Computed values

Calculations on the band of the O-C stretch of CH3 bonded to O (mixed with the bend of OH bonded to Si; the highest in wavenumber of 3 such; one mode per cell) at the reacting site before the step O-H* + O-Hf(OMe)3* → (O)2Hf(OMe)2* + MeOH (earlier: Hf(OMe)4 monomer binds at O-H and loses OMe as MeOH) on amorphous SiO$_{2}$ with 4.1 OH/nm² (1.5 nm² cell) with r2SCAN+rVV10 (remark: one small patch, and a learned potential made the glass) yield a mean length of the stretching bonds of 1.400 Å, a Cartesian force constant between the bond's two atoms (along the bond) of 22.9 eV/Å² and a share of the named motion in the band of 50 %.